DFT results

## monoclinic (P21/c) ZrO2 with Ge on 3.12% of the cation sites and Ti on 3.12% of the cation sites, stress-free, one quasi-random Zr30GeTiO64 cell
r2SCAN meta-GGA results
remark: not checked against measurements
energy relative to the polar o-phase (Pca2_1): -47.3 meV per formula unit